DFT results

compound; symmetry; case; method; magnetic moment [μB/atom]
Mn2FeAl; P4/mmm; on the lattice of Mn2FeGa; DFT-PBEsol; 1.36
PdTiAs; P-62m; -; WC; 0.14